First-principles data

We ran r2SCAN+rVV10 on Mo3Nb7 in #12 (in the Ta3Nb7 lattice) and found that its density of states within about 0.2 eV of the Fermi energy is 1.011 states/eV per atom.
We ran HSE06 hybrid DFT on NaGaBi in C2/m (+2.4% shear strain between [100] and [010]) and found that its density of states within about 0.2 eV of the Fermi energy is 0.042 states/eV per atom.
When TaNi4Al5 in #123 ((001) biaxial strain, ε∥ = +1.5%, ε⊥ = 0) is calculated with DFT (PBEsol), the density of states within about 0.2 eV of the Fermi energy is 0.413 states/eV per atom, the E(ε) − E(0) is 6.115 meV per atom and the average in-plane stress (σxx + σyy)/2 (tensile > 0) is 5.309 GPa.
When alpha′-Ag3In in #221 is calculated with HSE03, the density of states within about 0.2 eV of the Fermi energy is 0.267 states/eV per atom and the average electron speed at the Fermi level is 13.85 10⁵ m/s.